Calculated properties

PBE0-D3(BJ)//ωB97X-D3(BJ) predicts that the gas-phase dissociative electron attachment e⁻ + MoCl3(OMe) → MoCl3⁻ + OCH3 (remark: not checked against measurements) has a thermochemical threshold energy at 0 K of 0.76 eV.
r2SCAN-D4//ωB97X-D3(BJ) predicts that the gas-phase dissociative electron attachment e⁻ + CrO2I2 → CrO2I + I⁻ (remark: not checked against measurements; the double hybrid and the other functionals disagree) has a thermochemical threshold energy at 0 K of -0.80 eV.
r2SCAN-D4//ωB97X-D3(BJ) predicts that the GeF$_4$⁻/GeF$_4$(thf) DEA channel (gas phase, intact THF as the neutral fragment) (thf: tetrahydrofuran) (remark: not checked against measurements) has a thermochemical threshold energy at 0 K of -0.91 eV.
CCSD(T)//ωB97X-D3(BJ) predicts that the gas-phase dissociative ionization e⁻ + ZnH(NEtMe) → Zn(NEtMe) + H⁺ + 2 e⁻ (remark: not checked against measurements) has a thermochemical threshold energy at 0 K of 17.12 eV.
B2GP-PLYP-D3(BJ)//ωB97X-D3(BJ) predicts that the gas-phase dissociative electron attachment e⁻ + InMe2(StBu) → InMe2 + StBu⁻ (remark: not checked against measurements) has a thermochemical threshold energy at 0 K of 1.25 eV.
ωB97M-V//ωB97X-D3(BJ) gives the gas-phase dissociative ionization e⁻ + VOF → VO⁺ + F + 2 e⁻ (remark: not checked against measurements) a thermochemical threshold energy at 0 K of 12.98 eV.
CCSD(T)//ωB97X-D3(BJ) gives the gas-phase ion-pair formation e⁻ + HfCl(OMe) → HfCl⁺ + OCH3⁻ + e⁻ (remark: not checked against measurements; the spin-orbit correction may lower a closed shell slightly too much) a thermochemical threshold energy at 0 K of 10.98 eV.
PBE0-D3(BJ)//ωB97X-D3(BJ) predicts that the gas-phase dissociative electron attachment e⁻ + Co(allyl)(CO) → Co(CO) + allyl⁻ (remark: not checked against measurements) has a thermochemical threshold energy at 0 K of 2.28 eV.
ωB97M-V//ωB97X-D3(BJ) gives the gas-phase dissociative ionization e⁻ + LaCl2(NHMe) → LaCl(NHMe) + Cl⁺ + 2 e⁻ (remark: not checked against measurements) a thermochemical threshold energy at 0 K of 18.49 eV.
r2SCAN-D4//ωB97X-D3(BJ) predicts that the gas-phase dissociative electron attachment e⁻ + SiFBr2I → SiFBrI⁻ + Br (remark: not checked against measurements) has a thermochemical threshold energy at 0 K of 0.93 eV.
r2SCAN-D4//ωB97X-D3(BJ) predicts that the ionizing collision of an electron with a free SeOF$_4$ molecule producing SeF$_4$ + O⁺ + 2e (remark: not checked against measurements) has a thermochemical threshold energy at 0 K of 15.67 eV.
ωB97M-V//ωB97X-D3(BJ) predicts that the gas-phase electron-impact dissociative ionization e + AlCl(NCO) → AlCl⁺ + NCO + 2e (remark: not checked against measurements) has a thermochemical threshold energy at 0 K of 12.23 eV.
ωB97M-V//ωB97X-D3(BJ) predicts that the gas-phase dissociative electron attachment e⁻ + Si(NMe2)2(OiPr) → Si(NMe2)(OiPr) + NMe2⁻ (remark: not checked against measurements) has a thermochemical threshold energy at 0 K of 1.27 eV.
r2SCAN-D4//ωB97X-D3(BJ) predicts that the process PbOCl2(g) + e⁻ → PbCl2(g) + O⁺(g) + 2e⁻ (remark: not checked against measurements) has a thermochemical threshold energy at 0 K of 14.77 eV.
ωB97M-V//ωB97X-D3(BJ) predicts that the gas-phase dissociative electron attachment e⁻ + ZrCl3(NEt2) → ZrCl2(NEt2) + Cl⁻ (remark: not checked against measurements) has a thermochemical threshold energy at 0 K of 1.44 eV.
B2GP-PLYP-D3(BJ)//ωB97X-D3(BJ) predicts that the gas-phase dissociative electron attachment e⁻ + Hf(SiMe3)(OMe)3 → Hf(SiMe3)(OMe)2⁻ + OCH3 (remark: not checked against measurements) has a thermochemical threshold energy at 0 K of 5.13 eV.